compound  space group  system  functional  result
Au  Fm-3m  -  DFT (LDA)  DOS within ~0.4 eV of EF 0.280 states/eV per atom
titanium(III) oxide (Ti₂O₃)  -  slab cut parallel to the (112̄0) plane, about 8 Å thick, with S for the outermost O  HSEsol  E_vac − EF 5.0 eV